HSE03 gives hexagonal Ni$_2$Nb in P6$_3$/mmc a density of states N(E) averaged over approximately E$_F$ ± 0.4 eV of 1.074 states/eV per atom.
r²SCAN gives trigonal ZnMn$_2$O$_6$ in P$\bar{3}$1m a density of states N(E) averaged over approximately E$_F$ ± 0.4 eV of 0.424 states/eV per atom, a spin polarization near the Fermi level of 98.84 % and a largest atomic spin magnetic moment of 2.354 Bohr magnetons.